Calculated properties

At the HSE level, Ca4 Cu1 P3 (No. 194) shows a calculated band gap of 1.27 eV. At the r²SCAN+rVV10 level, C14H14CuN4O8 (No. 2) shows an effective density of valence states at 300 K of 4.1e+20 per cm³, a distance to the next valence band of its spin of 0.79 eV and a distance to the valence top of the other spin of 0.77 eV. According to r²SCAN, Ca3 Ge4 Zn4 (No. 71) has a mean Bader basin volume (Ca) of 13.9 Å³, a mean Bader basin volume (Zn) of 16.7 Å³ and a mean Bader basin volume (Ge) of 26.5 Å³. According to r²SCAN, Ag1 Sr2 Zn3 (No. 8) has an absorption of a small sphere in water (400 to 700 nm) of 22 μm²/μm³ and an absorption of a small sphere in water (700 to 1350 nm) of 5.6 μm²/μm³.